Simulation summary

[PBEsol] InPPt5 in No. 123: logarithmic mean energy of the phonons that couple = 11.5 meV, product of λ and the phonons' mean square energy = 44 meV²